Simulation summary

SrHfO3 [Cmcm], with the lattice vectors of SrPtO3
functional: DFT-PBEsol
εs: 22.3
experiment: unstrained SrHfO3 (Pnma): static permittivity 31 (ceramic, at 1 MHz)